Calculated properties

Within r2SCAN+rVV10 with HSE06 band edges, Fm-3m NaCl(100) on I4/mmm Nd2O2Te(102) (remark: 4f levels left out) is found to have a valence offset (film less substrate) of -3.99 eV and a conduction offset (film less substrate) of 0.519 eV.
Within r2SCAN+rVV10 with HSE06 band edges, P42/mnm ZnSb2O6(100) on Imm2 SrSi6N8(100) is found to have a valence offset (film less substrate) of -1.76 eV and a conduction offset (film less substrate) of -3.39 eV.
rhombohedral HgIn(01-12) covered by cubic ZrB12(100) was studied in r2SCAN+rVV10, where its work of separation equals 1.72 J/m², its shortest distance across equals 2.32 Å and its contact potential equals 0.779 eV.
Within r2SCAN+rVV10, monolayer HfSe2 on Sb(0001) is found to have a unrelaxed work of separation of 0.248 J/m², a spacing of 3.40 Å, a work function of the contact of 4.34 eV and a change of vacuum level on adding the sheet of 0.614 eV.
Within r2SCAN+rVV10, Fm-3m K2SiF6(110) on Fm-3m BaO(100) is found to have a work of separation of 0.250 J/m², a shortest distance across of 2.81 Å and an interface dipole of 0.205 eV.
monoclinic SrNb2O6(010) covered by monoclinic Cu2GeSe3(010), coincidence cell 2 was studied in r2SCAN+rVV10, where its work of separation equals 0.623 J/m², its shortest distance across equals 1.83 Å and its interface dipole equals 0.344 eV.
Within r²SCAN, TiSi2 on Si(001) is found to have an interface energy of 1.54 J/m².
orthorhombic Si2N2O(110) covered by trigonal HfS2(0001) was studied in r2SCAN+rVV10, where its work of separation equals 0.298 J/m², its shortest distance across equals 2.50 Å and its interface dipole equals -0.947 eV.
Within r2SCAN+rVV10, MoTe2 monolayer contacted by W(110) is found to have a unrelaxed work of separation of 1.52 J/m², a spacing of 2.65 Å, a work function of the contact of 5.10 eV and a change of vacuum level on adding the sheet of -0.835 eV.
P-4m2 InGaAs2(100) [zincblende (110)] on P2/c ZnWO4(110) was studied in r2SCAN+rVV10, where its work of separation equals 0.674 J/m², its shortest distance across equals 1.85 Å and its interface dipole equals -1.13 eV.
cubic RbMnF3(100) deposited on cubic Si(100) was studied in r2SCAN+rVV10 with HSE06 band edges, where its valence offset (film less substrate) equals -2.82 eV and its conduction offset (film less substrate) equals 1.55 eV.
amorphous SiO2/HfO2 with a mixed-oxide dipole layer (50% Nb, 50% Y) was studied in r²SCAN (remark: a learned potential made the glass), where its added thickness equals 2.93 Å and its energy per cation from its crystalline oxide equals -0.154 eV.
Im-3m Mo(110) on F-43m ZnS(110) was studied in r2SCAN+rVV10, where its shortest distance across equals 2.43 Å and its interface dipole equals 0.544 eV.
orthorhombic Ni3B(010) covered by hexagonal WC(11-20) was studied in r2SCAN+rVV10, where its work of separation equals 4.87 J/m², its shortest distance across equals 1.93 Å and its contact potential equals 0.409 eV.
Within r²SCAN, a film of a-ScO0.91N0.39 on GaN (remark: a learned potential made the glass) is found to have an insulator density of 3.66 g/cm³ and an insulator's optical permittivity of 5.08.
Within r2SCAN+rVV10 with HSE06 band edges, trigonal SrZn2As2(10-11) deposited on tetragonal AgAlS2(110) is found to have a valence offset (film less substrate) of 2.04 eV and a conduction offset (film less substrate) of -0.0680 eV.